First-principles data

- Cl substituting for Cu at the (211) twin boundary in θ-CuAl2, 2.71 solute atoms per nm²: LAK + Landauer transport (remark: the same calculation in r2SCAN missed its lab check on pure metals' clean boundaries; may include another fault beside the boundary; the solute changed the boundary's structure; may not be converged) specific resistance added to the clean boundary's 0.178 fΩ m², specific resistance 1.13 fΩ m², mean electron reflection probability 51.2 %, Landauer conductance per area 0.4548 ×10¹⁵ S/m²
- Mg at the Σ3 (111)[1-10] symmetric tilt grain boundary in bcc Mo, substituting for Mo, 5.82 solute atoms per nm²: PBEsol + Landauer transport (remark: the same calculation in r2SCAN missed its lab check on pure metals' clean boundaries; may not be converged) specific resistance added to the clean boundary's 0.75 fΩ m², specific resistance 1.52 fΩ m², mean electron reflection probability 65.6 %, Landauer conductance per area 0.4305 ×10¹⁵ S/m²
- F at the asymmetric 104° grain boundary (2 -3 5)/(-1 0 -1) in MnP-type NiSi, lowest arrangement found, 3.16 solute atoms per nm²: PBEsol + Landauer transport (remark: the same calculation in r2SCAN missed its lab check on pure metals' clean boundaries; the solute changed the boundary's structure; may depend on the cell's size; may not be converged) specific resistance added to the clean boundary's 0.23 fΩ m², specific resistance 2.08 fΩ m², mean electron reflection probability (incident from the (2 -3 5) grain) 54.1 %, mean electron reflection probability (incident from the (-1 0 -1) grain) 57.6 %, Landauer conductance per area 0.2680 ×10¹⁵ S/m²
- C impurity at the hcp Ru (11-24)[1-100] symmetric tilt GB, interstitial, 1.55 solute atoms per nm²: LAK + Landauer transport (remark: the same calculation in r2SCAN missed its lab check on pure metals' clean boundaries; may not be converged) specific resistance added to the clean boundary's -0.094 fΩ m², specific resistance 0.655 fΩ m², mean electron reflection probability 53.7 %, Landauer conductance per area 0.8190 ×10¹⁵ S/m²
- Al at the Σ11 (332)[1-10] symmetric tilt grain boundary in fcc Cu, substituting for Cu, 0.83 solute atoms per nm²: PBEsol + Landauer transport (remark: the same calculation in r2SCAN missed its lab check on pure metals' clean boundaries; may not be converged) specific resistance added to the clean boundary's 0 fΩ m², specific resistance 0.181 fΩ m², mean electron reflection probability 16.9 %, Landauer conductance per area 0.9320 ×10¹⁵ S/m²
- Al substituting for Ni at the Σ5 (310)[001] symmetric tilt grain boundary in CsCl-type NiAl, 1.29 solute atoms per nm²: LAK + Landauer transport (remark: the same calculation in r2SCAN missed its lab check on pure metals' clean boundaries; may not be converged) specific resistance added to the clean boundary's 0.073 fΩ m², specific resistance 0.668 fΩ m², mean electron reflection probability 40.0 %, Landauer conductance per area 0.5987 ×10¹⁵ S/m²
- B at the Σ3 (111)[1-10] symmetric tilt grain boundary (coherent twin) in fcc Rh, interstitial, 1.33 solute atoms per nm²: PBEsol + Landauer transport (remark: the same calculation in r2SCAN missed its lab check on pure metals' clean boundaries; the solute hardly binds there; the solute's site lies off the boundary plane; may not be converged) specific resistance added to the clean boundary's 0.0254 fΩ m², specific resistance 0.103 fΩ m², mean electron reflection probability 18.5 %, Landauer conductance per area 1.792 ×10¹⁵ S/m²
- interstitial H at the Σ5 (310)[001] symmetric tilt grain boundary in fluorite CoSi2, 1.12 solute atoms per nm²: PBEsol + Landauer transport (remark: the same calculation in r2SCAN missed its lab check on pure metals' clean boundaries; a lower structure may exist; may not be converged) specific resistance added to the clean boundary's 0.16 fΩ m², specific resistance 2.38 fΩ m², mean electron reflection probability 65.8 %, Landauer conductance per area 0.2761 ×10¹⁵ S/m²